DFT results

| Crystal | Symmetry | System | Method | Result |
|---|---|---|---|---|
| tetragonal Mo1 Pd2 Zn1 | I4/mmm, tetragonal | - | DFT-PBEsol | bulk modulus 211 GPa |
| Ba3SrTa2Se9 | P-3m1 | - | hybrid DFT (HSE06) | calculated smallest direct gap 0.892 eV; hole mass (harmonic mean over directions) 0.603 m_e |
| orthorhombic Ag4 Al1 | Immm, orthorhombic | - | PET-MAD-S 1.6 (machine-learned potential) | energy of formation 0.0 eV per atom |
| rhombohedral Ca1 Cu1 F6 | R-3, rhombohedral | ε_biax = +0.8% in the (0001) plane | WC | spin polarisation near the Fermi level 99.93 %; largest spin moment on one atom 0.466 μB |